DFT results

compound, space group, system, functional, remark, result
amorphous HfO₂ with 6.7×10¹⁴ OH/cm², -, "tetrakis(ethylmethylamido)hafnium adsorbed on a full inhibitor layer of bis(dimethylamino)dimethylsilane (bound by SiMe2(NMe2)2 + H* → SiC4H12N* + C2H7N; 1.7 per nm²), less one molecule per cell,, 1.19 nm² periodic slab, gas held at 10 Pa", transition-state theory on r²SCAN+rVV10, not checked against measurements; crowded by its periodic images; one patch of a glass that a learned potential made; with estimated vibrations, "log10(equilibrium coverage) of the molecularly adsorbed species at 250 °C, as a fraction of sites and with reactions neglected -3.0"
Ni(EtCp)2 adsorbed on Ni(111), -, -, rev-vdW-DF2, this method missed its lab check on binding energies, "harmonic-oscillator adsorption free energy at 10 Pa, 200 °C -0.55 eV; harmonic-oscillator adsorption free energy at 10 Pa, 300 °C -0.24 eV; harmonic-oscillator adsorption free energy at 10 Pa, 400 °C 0.06 eV"
wurtzite AlN, -, "platinum on the aluminum site, ground-state structure at each charge state q", r²SCAN, not checked against measurements, E(+/0) - E_VBM 1.18 eV; rate of change with pressure of ET − EV for the (+1/0) level 11 meV/GPa; linear pressure coefficient of E_CBM − ε(+1/0) 31 meV/GPa
CH₃NCH adsorbed on the Si-terminated NiSi₂(111) surface, -, -, optB88-vdW//rev-vdW-DF2, the same calculation in rev-vdW-DF2 missed its lab check, "formation energy relative to CH₄(g), NH₃(g) and H₂(g) 2.29 eV"
silicon-doped tetragonal ZrO₂ (P42/nmc) with 6.25% of cation sites taken by Si and 3.12% of O sites empty without charge compensation, -, "stress-free, Zr₃₀Si₂O₆₂ SQS supercell, one configuration", PBEsol, the same calculation in r2SCAN+rVV10 missed its lab check, "orientationally averaged static dielectric constant, clamped cell 41.4; lowest principal static dielectric constant at constant strain 29.0; ε2^S (static, ε1^S ≤ ε2^S ≤ ε3^S, principal values) 42.1; maximum principal static dielectric constant, strain-clamped 53.2"
"amorphous mixed oxide of indium, gallium and zinc in the atomic proportions 1:3:2", -, "In atom (bonded to 6 O; to 5 O without the defect; 2.66 Å from the defect) at interstitial H (charge -1; as a hydroxyl; nearest metals Ga at 2.4 Å, In at 2.7 Å, In at 2.8 Å, Ga at 3.1 Å and Zn at 3.4 Å)", HSE06 on r²SCAN geometries, "such values missed their lab check, which had only other elements; a learned potential made the glass; metals trap two of the electrons, and in HSE06 such forms are almost never as stable as charge +1", ¹¹⁵In C_Q -125 MHz
P2O5-SiO2 glass with an atomic ratio Si:P of 8:1 (model composition Si₃₂P₄O₇₄), -, "reaction P=O + H2O → P(OH)-OH of one molecule with one P=O bond, for the bond with the lowest-energy transition state found", PBE0-D3(BJ) on r²SCAN+rVV10 geometries, "barely checked against measurements; the glass is a bond-switching model; probably about 0.2 eV too low, to judge by coupled cluster on molecules", barrier height from the molecule's lowest-energy configuration adjacent to the bond 1.32 eV
non-crystalline InGaZnO₄, -, "Zn atom (neighbours O at 1.92, 2.07, 2.12 and 2.18 Å; H at 1.97 Å; nearest metal Ga at 3.19 Å; 1.97 Å from the defect) at interstitial H (charge 0; as H on metal; nearest metals Zn at 2.0 Å, Ga at 2.5 Å, Zn at 2.6 Å, Ga at 2.8 Å and Ga at 3.2 Å)", r²SCAN, a learned potential made the glass; the structure isn't a minimum in HSE06; the isotropic part lacks core polarization; this form is never the stable one in HSE06, contact hyperfine coupling to the Zn-67 nucleus -11.5 MHz; smallest-magnitude ⁶⁷Zn A-tensor principal component -4.8 MHz; principal ⁶⁷Zn hyperfine coupling constant of intermediate magnitude -13.8 MHz; largest-magnitude principal value of the ⁶⁷Zn hyperfine tensor -15.9 MHz
gas-phase reaction GeMe3(hfac) → GeMe3 + hfac, -, hfac: hexafluoroacetylacetonato, r²SCAN-D4//PBE0-D3(BJ), not checked against measurements, enthalpy of bond dissociation at 298 K 353.6 kJ mol⁻¹
the gas-phase dissociation InEtCl → InEt + Cl, -, -, r²SCAN-D4//ωB97X-D3(BJ), not checked against measurements, BDE(0 K) 3.14 eV
"hydroxylated monoclinic ZrO2(-111), with 4.5 bridging OH per nm²", -, "O atom (in C7H12HfNO; bonded to H and Hf, and to Zr of the surface; accepting an H bond from O) of the adsorbed product of the step O-Hf(C5H5)(NMe2)2* + H2O → O-Hf(C5H5)(NMe2)(OH)* + HNMe2 (earlier: HfCp(NMe2)3 binds at O-H and loses NMe2 as HNMe2), coverage 0.75 per nm²", r²SCAN ΔSCF on r²SCAN+rVV10 geometries, "its lab check passed, but had no case like this; the product may have lower forms", "O 1s core-level binding energy (CLBE, from the surface's pre-adsorption vacuum level, aligned to one measured peak) 536.73 eV; O 1s relative binding energy (substrate line set to zero) 2.07 eV; O 1s BE shift from the substrate line (initial-state part only) 1.04 eV; final-state (screening) contribution to the O 1s binding energy shift from the substrate line 1.03 eV"
4H-SiC, -, "zinc on the silicon site, 4H phase, Si h-site, charge q = 0, 2 unpaired spins, defect density 1e20 cm⁻³", HSE06 (partly with r²SCAN force constants) + T-matrix and Boltzmann transport, "the same calculation in r2SCAN missed its lab check; leaves out scattering by the defect's spin or reorientation; rough, as its electronic state depends on the k-points", average mass-only phonon-defect scattering rate at 2 THz 0.14 ns⁻¹; average mass-only phonon-defect scattering rate at 3 THz 0.85 ns⁻¹; average mass-only phonon-defect scattering rate at 4 THz 3.6 ns⁻¹; average mass-only phonon-defect scattering rate at 6 THz 56 ns⁻¹; average mass-only phonon-defect scattering rate at 8 THz 120 ns⁻¹; average mass-only phonon-defect scattering rate at 12 THz 53 ns⁻¹
amorphous In-Zn-O with In:Zn = 5:1, -, "O atom (bonded to 4 In at 2.10 to 2.35 Å), melt-quench model no. 1, without defects", r²SCAN, such values missed their lab check; a learned potential made the glass, nuclear quadrupole coupling constant C_Q of ¹⁷O -3.06 MHz; EFG asymmetry parameter η 0.47
hexagonal Ti, P6₃/mmc, "nitrogen interstitial, most favorable position, N 6-fold coordinated by Ti, with respect to N in gaseous N₂", r²SCAN, this method missed its lab check on heats of solution, solution energy without ZPE correction -4.23 eV; ZPE-corrected solution energy -4.21 eV
CCHCCHC on the (0001) surface of ruthenium precovered with 9.8 oxygen atoms per nm², -, simulation cell of 1.02 nm² in the surface plane, RPBE//rev-vdW-DF2, "the same calculation in rev-vdW-DF2 missed its lab check on clean surfaces; the layer rearranges into a higher form than its reference, and a lower one may exist", formation energy with CH₄(g) and H₂(g) as reference states 9.00 eV; change in E_ads with respect to the pristine surface (positive = less strongly bound) 2.25 eV
amorphous Si3N4 with 4.3 NH2 and 4.3 NH per nm², -, "octylphosphonic acid adsorbed, 2.33 nm² cell", transition-state theory on optB88-vdW//r²SCAN+rVV10, not checked against measurements; one patch of a glass that a learned potential made; the slab has a lower form, activation energy for molecular desorption from the Arrhenius equation at 250 °C 2.02 eV; log10(k_des/s⁻¹) for molecular desorption at 150 °C -2.0; log10(k_des/s⁻¹) for molecular desorption at 250 °C 2.6; log10(k_des/s⁻¹) for molecular desorption at 350 °C 5.7; log10(k_des/s⁻¹) for molecular desorption at 450 °C 7.9
the gas-phase ion-pair formation e⁻ + SbMe2(NCO) → SbMe2⁺ + NCO⁻ + e⁻, -, -, CCSD(T)//ωB97X-D3(BJ), not checked against measurements, 0 K thermochemical threshold energy 7.47 eV
the aqueous cleavage of the Si-N bond of Si(NH2)2F-NHSiH3 (a cluster model of silicon nitride) by HF2⁻, -, "2 further explicit waters, etchant at 1 mol/L, associative path", ωB97M-V/SMD//B3LYP-D4, this method missed its lab check, electronic energy of the exit-channel complex relative to the separated-reactant asymptote -121.8 kJ mol⁻¹
clean Rh(111) surface, -, "I atom (in ISi; bonded to Si) of reacted SiI4 (split into ISi (on Rh) and 3 × I (on Rh)), adsorbed at an areal density of 1.01/nm²", PBEsol ΔSCF on r²SCAN+rVV10 geometries, "its lab check passed, but had no case like this; other products may be lower; a charge-transfer final state, so the main line may lie higher", BE(I 3d5/2) relative to the Fermi edge with single-line experimental calibration 619.59 eV
Zr(OH)₄(H₂O)₂(aq) + H⁺ + NCS⁻ = Zr(NCS)(OH)₃(H₂O)₂(aq) + H₂O, -, "ligand, in any protonation state: thiocyanate", r²SCAN-D4/SMD//B3LYP-D4 with 12 explicit outer waters, "not checked against measurements, and ωB97M-V/SMD's mean absolute error on binding constants is 1.8 log units", log K value for the reaction at 25 °C 3.3
"amorphous mixed oxide of indium, gallium and zinc in the atomic proportions 2:3:1", -, "Ga atom (bonded to 4 O; 2.52 Å from the defect) at an O vacancy (charge +2; the missing O was bonded to 1 In and 2 Ga; nearest metals In at 2.1 Å, Ga at 2.3 Å, Ga at 2.5 Å, Ga at 2.6 Å and Ga at 3.5 Å)", LAK on r²SCAN geometries, such values missed their lab check; a learned potential made the glass, ⁷¹Ga quadrupole coupling constant (C_Q) 26.2 MHz
a Si dangling bond (backed by three Si) near the interface of HfSiO4 on Si(001), -, "0.6 Å into the Si from interface 1, the upper (001) face of Si against HfSiO4, total charge 0, reaction: Si• + HF → Si-F + H", r²SCAN+rVV10, "one path at one site in one model; the released atom ends up bonded, not free; not checked against measurements", ΔE_rxn 0.78 eV
"wurtzite AlN alloyed with Zn and Zr at 16.7% and 16.7% of the cation sites, respectively", -, "(0001) film, -1% biaxial strain, one Al₃₂Zn₈Zr₈N₄₈ SQS", LDA, not checked against measurements, "ε⊥^S (static, E ⊥ c) 10.41; ε∥(0) for E ∥ c at fixed strain 13.99"
gaseous Mo(C4H6)(CO)4⁺, -, "doublet, cation of: (butadiene)tetracarbonylmolybdenum", ωB97X-D3(BJ), -, ZPE correction 3.334 eV